HSE06 on r2SCAN geometries run on amorphous oxide of In and Ga in the atomic ratio 1:2, Ga atom (bonded to 4 O; 2.79 Å from the defect) at an O vacancy holding one H (charge +1; as H on metal; the missing O was bonded to 3 Ga; nearest metals Ga at 1.6 Å, Ga at 2.8 Å, Ga at 2.9 Å, In at 3.1 Å and Ga at 3.5 Å) (remark: such values missed their lab check; a learned potential made the glass) finished: quadrupole coupling C_Q of ⁷¹Ga = 13.8 MHz
LAK on r2SCAN geometries run on amorphous oxide of Ga and Zn in the atomic ratio 2:1, Ga atom (with a share of the trapped electrons; neighbours O at 1.85, 1.90 and 1.94 Å; H at 1.94 Å; nearest metal Ga at 2.45 Å; 1.68 Å from the defect) at an O vacancy holding one H (charge -1; as H on metal; the missing O was bonded to 3 Ga; nearest metals Ga at 1.7 Å, Ga at 1.8 Å, Ga at 2.2 Å, Zn at 2.9 Å and Ga at 3.1 Å) (remark: such values missed their lab check; a learned potential made the glass; metals trap two of the electrons) finished: quadrupole coupling C_Q of ⁷¹Ga = -24.5 MHz, field-gradient asymmetry η = 0.44
HSE06 on r2SCAN geometries run on amorphous mixed oxide of indium, gallium and zinc in the atomic proportions 1:4:1, Ga atom (bonded to 4 O; 3.95 Å from the defect) at an O vacancy holding one H (charge +1; as H on metal; the missing O was bonded to 2 Ga and 1 Zn; nearest metals Ga at 1.7 Å, Ga at 2.2 Å, Zn at 2.7 Å, Ga at 2.9 Å and Ga at 3.5 Å) (remark: such values missed their lab check; a learned potential made the glass) finished: quadrupole coupling C_Q of ⁷¹Ga = 13.5 MHz
LAK on r2SCAN geometries run on amorphous Ga-Zn oxide (Ga:Zn = 5:1), Ga atom (bonded to 5 O; 3.44 Å from the defect) at an O vacancy (charge 0; the missing O was bonded to 3 Ga; nearest metals Ga at 1.5 Å, Ga at 1.5 Å, Ga at 2.0 Å, Ga at 3.2 Å and Zn at 3.3 Å) (remark: such values missed their lab check; a learned potential made the glass) finished: quadrupole coupling C_Q of ⁷¹Ga = 26.1 MHz
r²SCAN run on amorphous form of Ga2O3, Ga atom (with a share of the trapped electrons; neighbours O at 1.89, 1.96, 1.97 and 2.17 Å; nearest metal Ga at 2.78 Å; 1.66 Å from the defect) at an O vacancy (charge 0; the missing O was bonded to 3 Ga; nearest metals Ga at 1.4 Å, Ga at 1.7 Å, Ga at 2.5 Å, Ga at 3.3 Å and Ga at 3.4 Å) (remark: such values missed their lab check; a learned potential made the glass) finished: quadrupole coupling C_Q of ⁷¹Ga = -11.0 MHz, field-gradient asymmetry η = 0.79
HSE06 on r2SCAN geometries run on amorphous In-Ga-Zn oxide (In:Ga:Zn = 3:2:1), Ga atom (neighbours O at 1.84, 1.87, 1.87 and 1.89 Å; nearest metal Ga at 3.15 Å; 1.72 Å from the defect) at an O vacancy (charge +2; the missing O was bonded to 1 In and 2 Ga; nearest metals Ga at 1.7 Å, In at 2.4 Å, Ga at 2.9 Å, Ga at 3.0 Å and In at 3.4 Å) (remark: such values missed their lab check; a learned potential made the glass; includes a lasting rearrangement of the glass; the sign means little, as η is near 1) finished: quadrupole coupling C_Q of ⁷¹Ga = -9.7 MHz, field-gradient asymmetry η = 0.90
r²SCAN run on amorphous oxide of Ga and Zn in the atomic ratio 1:2, Ga atom (bonded to 4 O; to 5 O without the defect; 3.75 Å from the defect) at an O vacancy (charge +2; the missing O was bonded to 1 Ga and 3 Zn; nearest metals Zn at 2.1 Å, Ga at 2.3 Å, Zn at 2.5 Å, Zn at 2.7 Å and Zn at 2.9 Å) (remark: such values missed their lab check; a learned potential made the glass; includes a lasting rearrangement of the glass) finished: quadrupole coupling C_Q of ⁷¹Ga = -23.6 MHz, field-gradient asymmetry η = 0.55
r²SCAN run on amorphous oxide of In and Ga in the atomic ratio 2:1, Ga atom (bonded to 4 O at 1.81 to 1.87 Å), non-defective cell, melt-quench realization 5 (remark: such values missed their lab check; a learned potential made the glass) finished: quadrupole coupling C_Q of ⁷¹Ga = -22.1 MHz, field-gradient asymmetry η = 0.89
LAK on r2SCAN geometries run on amorphous oxide of Ga and Zn in the atomic ratio 1:1, Ga atom (with a share of the trapped electrons; neighbours O at 1.86, 1.90 and 1.98 Å; nearest metal Zn at 2.44 Å; 3.14 Å from the defect) at an O vacancy holding one H (charge -1; as H on metal; the missing O was bonded to 2 Ga and 1 Zn; nearest metals Zn at 1.7 Å, Ga at 1.9 Å, Zn at 2.5 Å, Zn at 3.0 Å and Ga at 3.1 Å) (remark: such values missed their lab check; a learned potential made the glass; metals trap two of the electrons; includes a lasting rearrangement of the glass) finished: quadrupole coupling C_Q of ⁷¹Ga = -28.2 MHz, field-gradient asymmetry η = 0.64
LAK on r2SCAN geometries run on amorphous InGaZnO4 (cooled at 3 K/ps), Ga atom (bonded to 5 O; 3.37 Å from the defect) at an O vacancy with one H 2.2 Å away (charge -1; as H on metal; the missing O was bonded to 1 In, 1 Ga and 2 Zn; the metals nearest to the vacant site are Ga at 1.7 Å, Zn at 1.8 Å, Zn at 2.3 Å, In at 2.4 Å and Zn at 2.9 Å) (remark: such values missed their lab check; a learned potential made the glass; metals trap two of the electrons, and in HSE06 such forms are almost never as stable as charge +1) finished: quadrupole coupling C_Q of ⁷¹Ga = -5.2 MHz
LAK on r2SCAN geometries run on amorphous In-Ga oxide (In:Ga = 1:5), Ga atom (bonded to 5 O; 3.54 Å from the defect) at interstitial H (charge -1; as a hydroxyl; nearest metals Ga at 2.4 Å, Ga at 2.7 Å, In at 2.7 Å, Ga at 2.8 Å and In at 3.2 Å) (remark: such values missed their lab check; a learned potential made the glass; it may ionize in a larger cell; metals trap two of the electrons, and in HSE06 such forms are almost never as stable as charge +1) finished: quadrupole coupling C_Q of ⁷¹Ga = 8.0 MHz
HSE06 on r2SCAN geometries run on amorphous mixed oxide of indium, gallium and zinc in the atomic proportions 2:3:1, Ga atom (bonded to 5 O at 1.85 to 2.32 Å), non-defective cell, melt-quench realization 4 (remark: such values missed their lab check; a learned potential made the glass) finished: quadrupole coupling C_Q of ⁷¹Ga = 21.8 MHz
LAK on r2SCAN geometries run on amorphous mixed oxide of indium, gallium and zinc in the atomic proportions 1:3:2, Ga atom (bonded to 5 O; to 4 O without the defect; 2.64 Å from the defect) at an O vacancy (charge 0; the missing O was bonded to 3 Ga; nearest metals Ga at 1.6 Å, Ga at 2.5 Å, Zn at 2.6 Å, Ga at 2.6 Å and Ga at 3.3 Å) (remark: such values missed their lab check; a learned potential made the glass) finished: quadrupole coupling C_Q of ⁷¹Ga = -16.3 MHz
r²SCAN run on amorphous mixed oxide of indium, gallium and zinc in the atomic proportions 1:2:1, Ga atom (bonded to 4 O at 1.82 to 1.85 Å), non-defective cell, melt-quench realization 8 (remark: such values missed their lab check; a learned potential made the glass) finished: quadrupole coupling C_Q of ⁷¹Ga = 13.7 MHz, field-gradient asymmetry η = 0.29